Computed values

Vacancy-mediated Pt diffusion in rhodium aluminide (space group #221) (substitutional on the Rh site, paired with V_Rh) was studied in PBEsol on r2SCAN geometries (remark: not checked against measurements; an upper bound; activation energies built on it missed their lab check), where its migration barrier (in all three dimensions) equals 3.64 eV and its top of the highest hop in which the guest moves (above the lowest guest-vacancy pair) equals 3.50 eV.